Simulation summary

[r2SCAN meta-GGA] CsVI3 (P63/mmc), neutral V interstitial, 30-atom cell, from the pure elements (remark: not the ground state): ΔEf = 3.0 eV
[HSEsol] IrSi3Th (I4mm), (100) surface, 8.5 Å thick film (remark: doubtful: it includes the strain energy of another functional's geometry): surface energy γ = 1.6 J/m^2
[DFT (PBEsol)] bismuth oxytelluride (I4/mmm), Se dopant on a Te site (SeTe), site fraction 1/5: electronic density of states near the Fermi level (within about 0.4 eV) = 0.075 states/eV per atom
[HSE06 hybrid DFT] BiPTi2 (P63/mmc), Te dopant on a P site (TeP), site fraction 1/8 (remark: doubtful: it includes the strain energy of another functional's geometry): substitutional energy = 2.1 eV
[rVV10] Ga7AlTe3Se5 (P3m1), Cl substituting for Se (site 4 of 5), 6.67% Cl (remark: doubtful): total spin moment ms of the cell = 0.213 μB, highest spin magnetic moment among all atomic sites = 0.016 μB
[DFT (PBEsol)] HgS2Sn (P-1), (010) surface, 10.4 Å thick film: surface energy γ = 0.5 J/m^2
[DFT (PBEsol)] Y3NiGa3Si2 (P-62m), (10-10) surface, 5.9 Å film: electronic density of states near the Fermi level (within about 0.2 eV) = 0.343 states/eV per atom
[PBEsol+D3(BJ)] AgBaSbSr (F-43m), neutral Ba vacancy (VBa), pure-element reservoirs, 32-atom supercell (remark: doubtful: it includes the strain energy of another functional's geometry): ΔEf = 3.7 eV
[r2SCAN meta-GGA] CuFePt6 (P4/mmm), Co dopant on a Fe site (CoFe), site fraction 1/4: substitutional energy = 0.7 eV
[r2SCAN meta-GGA] AuIn2Pd (P-3m1): cell volume per atom = 21 A^3/atom
[MACE-MPA-0 (machine-learned potential)] Hf2ZrTiN4 (C2/m) (remark: without LO-TO splitting): highest phonon wavenumber at q = 0 (without LO–TO splitting) = 511 cm⁻¹
[rVV10+SOC] CoMnTe2 (P-4m2), two-dimensional (2D) nanosheet, 1-layer slab (remark: doubtful: the cells may be in different spin or electronic states, so their differences needn't come from the stated change): magnetic moment = 0.9 μB/atom
[WC] CaF6In (Fm-3m), (001) surface, 17.2 Å thick film: electron work function = 9.6 eV
[HSE06+D3(BJ)] Hf2Te6Ti (R-3): calculated band gap = 0.0 eV
[r2SCAN meta-GGA] Al9Pd13 (P-3m1): a = 8.361 Å, unit-cell parameter c = 5.401 Å
[DFT (PBEsol)] HfMnIr2Co2Al2 (P-4m2), In substituting for Al (8-fold site), 1 in 8: a = 4.224 Å, unit-cell parameter c = 6.128 Å, average of the 8 shortest interatomic distances from the doping site = 2.628 Å, relative change in mean atomic volume = 1.586 %
[r2SCAN meta-GGA] M'-type yttrium tantalate, Ca dopant on a Ta site (CaTa), site fraction 1/4: substitutional energy = 8.5 eV
[HSE06+D3(BJ)] AlGaIn2Se3Te (Pm): E_form = -0.6 eV per atom
[DFT (PBEsol)] Al4CoCu5 (C2/m): electronic density of states near the Fermi level (within about 0.2 eV) = 0.500 states/eV per atom, spin polarization near the Fermi level = -22.53 %, shear modulus (VRH average) = 65.97 GPa, VRH Young's modulus = 169.9 GPa, highest spin magnetic moment among all atomic sites = 0.592 μB, ν_VRH = 0.288
[r2SCAN meta-GGA] Ca2IKO6 (R3), neutral Ca vacancy (VCa) (site 1 of 2), 40-atom supercell: total spin moment ms of the cell = 2 μB, highest spin magnetic moment among all atomic sites = 0.369 μB
[r²SCAN+rVV10] Zr2CoGa (P21/m), (010) surface, 5.6 Å film: electron work function = 4.0 eV
[TASK] AgCaSb (Pnma), (010) surface, 9.1 Å thick film: calculated band gap = 1.0 eV
[r2SCAN meta-GGA] Ag3LiO6Ru2 (C2/m), (010) surface, 4.4 Å thick film: ionization potential = 5.6 eV
[TM] Ti3Nb2 (I4/mmm) (remark: doubtful: it includes the strain energy of another functional's geometry): E_form = 0.1 eV per atom